First-principles data

We ran r2SCAN+rVV10 on a polar o-phase (Pca21) ZrO2 (001) film with 6 layers of metal ions and vacuum on both sides (polar c axis, 1 O replaced by 2 F apiece on each surface per 27 Å² cell, faces labeled by the as-cut polarization) (remark: not checked against measurements; the film left that phase as it relaxed, and what it became depends on the search) and found that its change from the bulk in the spacing between cation layers 1 and 2 (counted from the polarization's positive face) is 4.4 %, its change from the bulk in the spacing between cation layers 2 and 3 (counted from the polarization's positive face) is 3.5 %, its change from the bulk in the spacing between cation layers 3 and 4 (counted from the polarization's positive face) is 3.6 %, its change from the bulk in the spacing between cation layers 4 and 5 (counted from the polarization's positive face) is 3.5 % and its change from the bulk in the spacing between cation layers 5 and 6 (counted from the polarization's positive face) is 4.4 %.
When a free-standing (010) film of 2 cation layers cut from polar orthorhombic (Pca21) HfO2 (polar axis c, with 2 H2O taken up on each face per 26 Å² cell) is calculated with r2SCAN+rVV10 (remark: not checked against measurements), the change from the bulk in the spacing between cation layers 1 and 2 (counted from the surface, mean of both faces) is -1.0 %.
We ran r2SCAN+rVV10 on a free-standing (001) slab of monoclinic (P21/c) Hf0.5Zr0.5O2 with 12 cation layers (Hf and Zr ordered on alternating planes, unpassivated) (remark: this method missed its lab check) and found that its change from the bulk in the spacing between cation layers 1 and 2 (counted from the face with the higher vacuum level) is 1.6 %, its change from the bulk in the spacing between cation layers 2 and 3 (counted from the face with the higher vacuum level) is 1.1 %, its change from the bulk in the spacing between cation layers 3 and 4 (counted from the face with the higher vacuum level) is 0.6 %, its change from the bulk in the spacing between cation layers 4 and 5 (counted from the face with the higher vacuum level) is 0.4 %, its change from the bulk in the spacing between cation layers 5 and 6 (counted from the face with the higher vacuum level) is 0.3 % and its change from the bulk in the spacing between cation layers 6 and 7 (counted from the face with the higher vacuum level) is 0.3 %.
We ran r2SCAN+rVV10 on a free-standing θ-Al2O3(100) slab (C2/m) with 6 cation layers (indexed on a 11.8 × 2.9 × 5.6 Å cell, 2×1 cell, with 1 × (O replaced by 2 F) on each face per 33 Å² cell) (remark: not checked against measurements) and found that its change from the bulk in the spacing between cation layers 1 and 2 (counted from the surface, mean of both faces) is 0.5 %, its change from the bulk in the spacing between cation layers 2 and 3 (counted from the surface, mean of both faces) is -0.1 % and its change from the bulk in the spacing between cation layers 3 and 4 (counted from the surface, mean of both faces) is 0.0 %.
When a free-standing (0001) film of 5 cation layers cut from layered hexagonal (P63/mmc) AlN (clean slab, indexed to a 3.3 × 3.3 × 4.1 Å bulk cell) is calculated with r2SCAN+rVV10 (remark: this method missed its lab check), the change from the bulk in the spacing between cation layers 1 and 2 (counted from the surface, mean of both faces) is -2.9 % and the change from the bulk in the spacing between cation layers 2 and 3 (counted from the surface, mean of both faces) is 0.5 %.
We ran r2SCAN+rVV10 on a (11-20) slab in vacuum with 10 cation layers cleaved from bulk wurtzite GaN (space group P6_3mc) (after adsorption of 4 H2O per 29 Å² on each of the two surfaces) (remark: not checked against measurements) and found that its change from the bulk in the spacing between cation layers 1 and 2 (counted from the surface, mean of both faces) is 47.3 %, its change from the bulk in the spacing between cation layers 2 and 3 (counted from the surface, mean of both faces) is -0.1 %, its change from the bulk in the spacing between cation layers 3 and 4 (counted from the surface, mean of both faces) is 0.0 %, its change from the bulk in the spacing between cation layers 4 and 5 (counted from the surface, mean of both faces) is -0.3 % and its change from the bulk in the spacing between cation layers 5 and 6 (counted from the surface, mean of both faces) is 0.0 %.
We ran r2SCAN+rVV10 on a (11-20) slab in vacuum with 10 cation layers cleaved from bulk wurtzite ZnO (space group P6_3mc) (equilibrium in-plane lattice, per-area values based on the as-cut area, adsorbate-free) (remark: this method missed its lab check) and found that its change from the bulk in the spacing between cation layers 1 and 2 (counted from the surface, mean of both faces) is -18.0 %, its change from the bulk in the spacing between cation layers 2 and 3 (counted from the surface, mean of both faces) is 4.2 %, its change from the bulk in the spacing between cation layers 3 and 4 (counted from the surface, mean of both faces) is -2.3 %, its change from the bulk in the spacing between cation layers 4 and 5 (counted from the surface, mean of both faces) is 0.6 % and its change from the bulk in the spacing between cation layers 5 and 6 (counted from the surface, mean of both faces) is -1.2 %.
We ran r2SCAN+rVV10 on free-standing GeO2 in the rutile structure (P42/mnm, (001) slab, thickness = 3 cation layers) (adsorbate-free, no symmetry breaking allowed) (remark: this method missed its lab check; keeps its phase only while its symmetry is held) and found that its change from the bulk in the spacing between cation layers 1 and 2 (counted from the surface, mean of both faces) is -7.2 %.
When a free-standing (100) film of 8 cation layers cut from anatase (I41/amd) TiO2 (2×1 cell, with 4 × (O replaced by 2 F) on each face per 72 Å² cell) is calculated with r2SCAN+rVV10 (remark: not checked against measurements), the change from the bulk in the spacing between cation layers 1 and 2 (counted from the surface, mean of both faces) is 8.8 %, the change from the bulk in the spacing between cation layers 2 and 3 (counted from the surface, mean of both faces) is -5.8 %, the change from the bulk in the spacing between cation layers 3 and 4 (counted from the surface, mean of both faces) is 4.8 % and the change from the bulk in the spacing between cation layers 4 and 5 (counted from the surface, mean of both faces) is -4.3 %.